Sb5Se8 in F-43m, (001) surface, 17.5 Å film; TM (remark: doubtful: the cells may differ in a second way, such as a distortion that only some of them made, so their differences needn't come from the stated change); density of states within about 0.2 eV of the Fermi level 0.213 states/eV per atom
Co2TlSe2 in I4/mmm; PBEsol+SOC; magnetic moment 0.31 μB per atom
RbInMo2O8 in P-3m1, neutral Mo vacancy, 36-atom cell; r2SCAN; net spin moment of the cell 6 μB; largest spin moment on one atom 1.788 μB
GeS2 in P42/nmc; rev-vdW-DF2; elastic constant C33 27.60 GPa; elastic constant C44 13.54 GPa; Poisson's ratio (Hill average) 0.263
Sc2SiSe in R-3m; M06-SX; calculated band gap 0.00 eV
Rb2AgCl7 in C2/m, (100) face, thickness t = 10.0 Å; MGGAC; electron affinity 5.43 eV
PtPdTe2Se2 in P21/c; PBEsol; lowest optical phonon at the zone centre (negative if imaginary) 51.73 cm⁻¹
CsRbPdSe2 in Imm2, (010) surface, 11.4 Å film; r2SCAN; electron affinity 3.64 eV
CdHg4Se2Te3 in I-4m2; Stillinger-Weber (force field); bulk modulus 46 GPa
CrRhNi2 in F222; PBEsol+DMFT; largest lasting moment of a d shell in the paramagnet 1.697 μB; largest instantaneous moment of a d shell 2.671 μB
ZrCu2Sn in P63/mmc; HSE06; calculated band gap 0.00 eV
Zr4TaC4 in I4/m, (100) face, thickness t = 7.3 Å; PBEsol; work function 3.41 eV
NpAs2 in P4/nmm, (100) face, thickness t = 5.9 Å; LDA; magnetic moment 0.75 μB per atom
Al2NP in Cm, Si substituting for P (site 1 of 2), 1 in 8; r²SCAN+rVV10 (remark: doubtful: the cells may be in different spin or electronic states, so their differences needn't come from the stated change); calculated widest gap near the Fermi level 0.390 eV
PdAuAl4, (101)-cut slab, film thickness ~14 Å, {111}-oriented with respect to the parent cubic axes, Ga in place of the outermost Al; HSE06 (remark: doubtful); density of states within about 0.2 eV of the Fermi level 0.381 states/eV per atom
Hf4ZrS8Te2 in P3m1, neutral Zr-on-Hf antisite (site 4 of 4), 45-atom cell; OFR2 (remark: doubtful); density of states within about 0.4 eV of the Fermi level 0.232 states/eV per atom
Mg2Zn3Se4Te in R3m, neutral Te antisite on the Se site (Te(Se)) (site 4 of 4), supercell of 40 atoms; r2SCAN; mean outward shift of the defect site's first shell of neighbours 0.141 Å; largest shift of a host atom 0.150 Å
NaAgF2 in C2/m, (100) face, thickness t = 5.4 Å; LDA; ionization energy 6.19 eV
Mg3Al2Si3O12 in Ia-3d, neutral Al-on-Si antisite, 80-atom cell; r2SCAN; net spin moment of the cell 1 μB; largest spin moment on one atom 0.104 μB
Sr3Gd4O9 in R3, neutral Sr self-interstitial (Sr(i)), supercell of 32 atoms; PBEsol (remark: doubtful); net spin moment of the cell 54.12 μB; largest spin moment on one atom 6.791 μB
IrCo4Pt in P-3m1, (10-10) face, thickness t = 9.0 Å; PBEsol; calculated band gap 0.00 eV
Si, substitutional Ir dopant (Ir(Si)), 1-in-54 replacement; HSE06 (remark: doubtful); net spin moment of the cell 1 μB
MgCd2ZnO4 in Cm, La at the Mg position (La(Mg)) (site 1 of 2), 1-in-4 replacement; PET-OMat-S (machine-learned potential); substitution energy -1.71 eV
Ti8CdCu3 in C2/m; PBEsol (remark: doubtful: the cell and its end members may not have kept one structure); energy of mixing from Ti2Cu and Ti2Cd in the I4/mmm structure 41.12 meV/atom
Co2Cu5 in C2/m, (100) face, thickness t = 8.2 Å; HSE12s; density of states within about 0.2 eV of the Fermi level 0.274 states/eV per atom; spin polarisation near the Fermi level -9.06 %; largest spin moment on one atom 2.075 μB
delafossite CuGaO2, Mn at the Cu position (Mn(Cu)), 14.3% Mn-doped; r2SCAN; lattice constant a 2.968 Å; lattice constant c 17.27 Å; mean distance from the doped site to its 2 nearest neighbours 1.904 Å; change in volume per atom 0.884 %
RuRhPt2Al4 in P4mm, Mn at the Ru position (Mn(Ru)), 1-in-4 replacement; r2SCAN; substitution energy 1.44 eV
Ba2SrTi3O9 in Cmm2, neutral Ba-site vacancy (V(Ba)), supercell of 30 atoms; PBEsol+U; calculated widest gap near the Fermi level 2.449 eV; calculated gap between filled and empty levels 0.000 eV
LiFeSi2O6 in C2/c; r2SCAN (remark: not the ground state); formation energy -2.59 eV per atom
Ba2Au4Ga3Sn in P-4m2, neutral Au vacancy (site 3 of 3), 30-atom cell, from the pure elements; SOGGA11 (remark: doubtful: it includes the strain energy of another functional's geometry); formation energy 1.53 eV
TaWS3Te, Sb at the Te position (Sb(Te)) in a sheet, 1-in-6 replacement; mBEEF (remark: doubtful); work function 5.98 eV
Ag2In2GeO6 in C2/m; mBEEF; electron effective mass 0.38 electron masses